α-cristobalite SiO2(101) surface with 4.9 single silanol groups per nm², O atom (in a molecule with no bond to the surface; bonded to H and C; accepting 2 H bonds from O, donating an H bond to O) of intact adsorbed tBuOH, surface coverage 0.61 nm⁻² / r2SCAN ΔSCF on r2SCAN+rVV10 geometries (remark: its lab check passed, but had no case like this) / core-level O 1s binding energy (from the vacuum level of the adsorbate-free surface, calibrated to one measured line): 538.44 eV / core-level O 1s binding-energy shift (relative to the substrate's own line): 0.47 eV / initial-state part of the O 1s shift (relative to the substrate's own line): 0.44 eV / final-state (screening) part of the O 1s shift (relative to the substrate's own line): 0.03 eV
HfO2(-111) (monoclinic, hydroxylated, 2.3 terminal OH + 2.3 bridging OH + 2.3 H2O per nm²), surface O atom (bonded to H and Hf, and to Zn of the adsorbate; 0.2 Å below the adsorbate-free surface's top heavy atom) beside the adsorbed product of the step O-H* + ZnEt2 → O-ZnEt* + C2H6, surface coverage 0.76 nm⁻² / r2SCAN ΔSCF on r2SCAN+rVV10 geometries (remark: its lab check passed, but had no case like this; the product may have lower forms) / core-level O 1s binding energy (from the vacuum level of the adsorbate-free surface, calibrated to one measured line): 536.32 eV / core-level O 1s binding-energy shift (relative to the substrate's own line): 1.58 eV / initial-state part of the O 1s shift (relative to the substrate's own line): 0.58 eV / final-state (screening) part of the O 1s shift (relative to the substrate's own line): 1.00 eV